AgInBi (No. 216) by optB88-vdW -> density of electronic states g(E) within roughly 0.4 eV on either side of the Fermi level 0.566 states/eV per atom
Y2FeCo3Si4 (No. 115), Cu_Co defect (site 2 of 3), site fraction 1/12 by DFT-r2SCAN -> density of electronic states g(E) within roughly 0.4 eV on either side of the Fermi level 0.540 states/eV per atom
ScMn2Ga4 (No. 139), Hf_Sc defect, site fraction 1/4 by DFT-r2SCAN -> density of electronic states g(E) within roughly 0.4 eV on either side of the Fermi level 0.498 states/eV per atom, DOS spin polarization near EF -11.01 %, net spin magnetization integrated over the cell 20.24 μ_B, largest atomic spin magnetic moment 2.974 μ_B
ScAgGa (No. 157), Pt_Ag defect (next to 3 Ga and 6 Sc), site fraction 1/9 by DFT-HSE06 -> density of electronic states g(E) within roughly 0.4 eV on either side of the Fermi level 0.290 states/eV per atom
LaYAsSb (R3m), neutral Sb-on-As antisite, 28-atom cell by DFT-PBEsol -> density of electronic states g(E) within roughly 0.4 eV on either side of the Fermi level 0.195 states/eV per atom
Gd2Ir2O7 (Fd-3m), neutral Ir vacancy, 44-atom cell by DFT-r2SCAN -> density of electronic states g(E) within roughly 0.4 eV on either side of the Fermi level 0.250 states/eV per atom, DOS spin polarization near EF -36.06 %, net spin magnetization integrated over the cell 64.35 μ_B, largest atomic spin magnetic moment 6.921 μ_B
WMoCr (No. 156) by HLE17 -> density of electronic states g(E) within roughly 0.4 eV on either side of the Fermi level 0.697 states/eV per atom
HfPtSe2Te2 (No. 164), Se_Te⁰ defect, 24-atom supercell by DFT (LDA) -> density of electronic states g(E) within roughly 0.4 eV on either side of the Fermi level 0.208 states/eV per atom
Sc2RuNi (No. 225), Zr_Sc defect, site fraction 1/16 by DFT-r2SCAN -> density of electronic states g(E) within roughly 0.4 eV on either side of the Fermi level 0.447 states/eV per atom
LaRu2GeSi (No. 107), Ge_Si⁰ defect, 25-atom supercell by DFT-PBEsol -> density of electronic states g(E) within roughly 0.4 eV on either side of the Fermi level 0.507 states/eV per atom
Hf4Ti2CN5 (P1) by DFT-HSE06 -> density of electronic states g(E) within roughly 0.4 eV on either side of the Fermi level 0.263 states/eV per atom
Ca2IrNi4Sb3 (C222), Ge substituting for Sb (4-fold site), 1 in 9 by GAM (remark: doubtful: it relaxed to a cell whose proportions differ from the given one's by over 8%) -> density of electronic states g(E) within roughly 0.4 eV on either side of the Fermi level 0.839 states/eV per atom
Zr2CoPt3Si4 (No. 115), V_Zr⁰ defect, 40-atom supercell by DFT-r2SCAN -> density of electronic states g(E) within roughly 0.4 eV on either side of the Fermi level 0.308 states/eV per atom, largest atomic spin magnetic moment 0.384 μ_B
Sc6Al2CN (No. 225) by DFT-PBEsol -> density of electronic states g(E) within roughly 0.4 eV on either side of the Fermi level 0.361 states/eV per atom
PtPd3Se8 (C2/m) by optB88-vdW -> density of electronic states g(E) within roughly 0.4 eV on either side of the Fermi level 0.367 states/eV per atom
SrIr6SiAs3 (No. 187), V_Ir⁰ defect (10-fold site), 33-atom supercell by r2SCAN+SOC -> density of electronic states g(E) within roughly 0.4 eV on either side of the Fermi level 0.393 states/eV per atom